Simulation summary

gas-phase dissociation MoO2MeCl → MoO2Cl + CH3
functional: B2GP-PLYP-D3(BJ)//ωB97X-D3(BJ)
remark: not checked against measurements
ΔE_diss(0 K): 3.04 eV

amorphous InGaZnO4, O atom (neighbours Ga at 1.85 Å (which has 4 O), Ga at 1.94 Å (4 O), Zn at 1.96 Å (4 O)), defect-free, quenched sample 5, 1 eV broadening, energy scale calibrated to ZnO's measured peak
functional: r2SCAN with a full core hole
remark: not checked against measurements; a learned potential made the glass
cross section at the 1st of 3 maxima in the O K-edge NEXAFS spectrum: 1.05 Mb
σ_abs at O K-edge peak 2 of 3: 1.12 Mb
maximum cross-section of the 3rd of 3 peaks in the O K-edge absorption spectrum: 0.44 Mb

dissociative electron capture by gaseous GeH2(NH2)2 to give GeH(NH2)2 + H⁻
functional: ωB97M-V//ωB97X-D3(BJ)
remark: not checked against measurements
thermochemical threshold at 0 K: 2.65 eV

the reaction Co(CH2CHCH2)* + H* → Co* + CH3CHCH2* on Al/Co-terminated CoAl(110)
functional: harmonic transition-state theory on r2SCAN+rVV10//rev-vdW-DF2
remark: the same calculation in rev-vdW-DF2 missed its lab check on barriers; the energy of spin polarization is rev-vdW-DF2's; the program warned about an electronic state; may be too high, as its change with spin is borrowed; the slab's lower magnetic state isn't used
log₁₀(k1/s⁻¹), forward step, per site with θ = 1 for each adsorbed reactant, T = 200 °C: -3.6
log₁₀(k1/s⁻¹), forward step, per site with θ = 1 for each adsorbed reactant, T = 300 °C: -0.8
log₁₀(k1/s⁻¹), forward step, per site with θ = 1 for each adsorbed reactant, T = 400 °C: 1.1
base-10 logarithm of the per-site reverse rate constant in s⁻¹ at 300 °C and unit coverages: 3.9

Bi2Hf (#58), r2SCAN structure, axes c < a < b
functional: r2SCAN with spin–orbit coupling + Boltzmann transport with a constant relaxation time
remark: the same calculation in r2SCAN missed its lab check on Hall coefficients for a constant mean free path; without dispersion, so weakly bound layers or chains may lie too far apart; the mean Hall coefficient's sign depends on the scattering that is assumed; so anisotropic that a polycrystal's value can lie far from the mean
ordinary RH (B ∥ a, B → 0, 295 K): 3.55 ×10⁻¹⁰ m³/C
ordinary Hall effect (OHE) coefficient in a weak b-axis magnetic field at 295 K (negative for electrons): -29.7 ×10⁻¹⁰ m³/C
initial slope dρ_H/dB of the ordinary Hall resistivity at 295 K for B ∥ c (negative if electron-like): -46.8 ×10⁻¹⁰ m³/C
directionally averaged low-field Hall coefficient R0 at T = 295 K: -24.3 ×10⁻¹⁰ m³/C

Hf0.5Zr0.5O2:(Gd,Ta) in the polar Pca2₁ phase, on 6.25% and 6.25% of cation sites respectively, stress-free, one quasi-random Hf14Zr14Gd2Ta2O64 cell, uniform polarization reversal through the tetragonal structure
functional: DFT-PBEsol
remark: the same calculation in r2SCAN+rVV10 missed its lab check; probably an upper bound; real films switch at far lower fields
intrinsic coercive field from the maximum slope of the switching path, forward: 12.9 MV/cm
intrinsic coercive field from the maximum slope of the switching path, backward: 11.9 MV/cm

isolated neutral In–Re atom pair, lowest electronic state found, spin-unrestricted
functional: scalar-relativistic PBE0
remark: unlike r2SCAN's
net unpaired electron count at an internuclear distance of 0.9 Å: 0.00

Ti(C7H13BN)Cl3 as a crystalline solid, molecular crystal, space group P21, 2 formula units per primitive cell
functional: rev-vdW-DF2
remark: this method missed its lab check on differences between like compounds
zero-point contribution to ΔH_sub: -1.8 kJ mol⁻¹